compound; case; theory; remark; adsorption energy for molecular (undissociated) adsorption, negative if favourable [eV]
a-Si₃N₄ surface bearing 4.3 NH₂ groups and 4.3 NH groups per nm²; "(cyclopentadienyl)tris(dimethylamido)hafnium adsorbed on a full inhibitor layer of acetylacetone (enol) (bound by Hacac + NH2* → C5H7O2* + NH3; 3.4 per nm²), less one molecule per cell,, surface cell area 1.16 nm²"; r²SCAN+rVV10; "not checked against measurements; one patch of a glass that a learned potential made; the slab has a lower form"; -0.91
amorphous HfO2 with 6.7 OH per nm²; "tricarbonyl(trimethylenemethane)ruthenium adsorbed on a full inhibitor layer of butanethiol (bound by BuSH + OH* → C4H9S* + H2O; 3.3 per nm²), 1.19 nm² cell"; ωB97M-V//r²SCAN+rVV10; "not checked against measurements; one patch of a glass that a learned potential made"; -0.79
bare TiN(100); trichloro(cyclopentadienyl)hafnium adsorbed, 1.16 nm² cell; optB88-vdW//r²SCAN+rVV10; not checked against measurements; -2.43
bare Ru(0001); "RuO4 adsorbed on a full inhibitor layer of C6H6 (bound by C6H6 → C6H6*; 2.5 per nm²), 1.57 nm² cell"; r²SCAN+rVV10; not checked against measurements; -2.21